Calculated properties

r²SCAN gives perovskite LiEuH$_3$ a Eu 5d orbital occupancy per atom of 1.5, a band center ε_5d − E$_F$ of occupied Eu states of -4.57 eV, a Eu 4f orbital occupancy per atom of 6.9, a band center ε_4f − E$_F$ of occupied Eu states of -0.38 eV, a H 1s orbital occupancy per atom of 1.3 and a band center ε_1s − E$_F$ of occupied H states of -4.68 eV.

r²SCAN predicts that Fe$_2$Ni$_5$ (C2/c) has an average net Bader charge per Fe atom of 0.43 e and an average net Bader charge per Ni atom of -0.17 e.

r2SCAN+rVV10 gives C$_6$H$_{12}$N$_2$O$_7$P$_2$ (P$\bar{1}$) a d$_{NN}$(H–O) of 1.00 Å, a d$_{NN}$(H–N) of 1.03 Å, a d$_{NN}$(C–H) of 1.08 Å, a nearest-neighbour C–C distance of 1.39 Å and a d$_{NN}$(P–O) of 1.50 Å.

r2SCAN+U gives LiLa$_2$CrO$_6$ (P$\bar{1}$) a Cr quadrupolar coupling constant C$_Q$ (absolute value) of 32.0 MHz and a maximum chromium nuclear quadrupole resonance (NQR) frequency of 16.3 MHz.

r2SCAN+U gives Cd$_2$Fe(PO$_4$)$_2$ (P$\bar{1}$) a d$_{NN}$(P–O) of 1.52 Å, a d$_{NN}$(Fe–O) of 2.00 Å and a d$_{NN}$(Cd–O) of 2.24 Å.

r²SCAN gives hafnium digermanide (HfGe$_2$) (Fddd) a Hf 5d orbital occupancy per atom of 3.2, a band center ε_5d − E$_F$ of occupied Hf states of -2.55 eV, a Ge 4s orbital occupancy per atom of 1.4, a band center ε_4s − E$_F$ of occupied Ge states of -8.47 eV, a Ge 4p orbital occupancy per atom of 2.7 and a band center ε_4p − E$_F$ of occupied Ge states of -3.45 eV.

r2SCAN+U+rVV10 gives Rb$_2$Mn$_2$InCl$_7$ (I4/mmm) an average electron effective mass of 1.20 mₑ.

r²SCAN gives La6YMg (P4/mmm) a magnetization M of 0.00 μ_B/atom.

r²SCAN predicts that Hf$_2$ON$_2$ (P1) has an electron density-of-states effective mass of 0.68 mₑ, a CB effective density of states at 300 K of 1.4e+19 cm^-3, an energy difference between the first and second conduction bands of 0.63 eV, an effective mass (holes) of 4.0 mₑ, a m$_{dh}$* of 6.6 mₑ and a valence-band effective DOS at 300 K of 4.3e+20 cm^-3.

r²SCAN predicts that La$_3$Rh$_2$PdIn$_3$ (P$\bar{6}$2m) has an In quadrupolar coupling constant C$_Q$ (absolute value) of 23.1 MHz and a maximum indium nuclear quadrupole resonance (NQR) frequency of 3.67 MHz.

r²SCAN predicts that GdZnAl (P63/mmc) has a gadolinium site moment of 7.27 Bohr magnetons.

r²SCAN predicts that NbRhIn (Immm) has a volume of 17.1 Å^3/atom.